Simulation summary

r2SCAN meta-GGA gives Hf₄Ge₄Si₄H (space group Cm, no. 8) (spin polarisation off) a formation energy of -0.4 eV per atom.